AlBNP (space group P3m1), neutral B_P center, under -1% of biaxial strain in the (0001) plane (on the ordered crystal's own axes), 36-atom cell, from the pure elements | MACE-MPA-0 (machine-learned potential) | formation energy E_f: 1.60 eV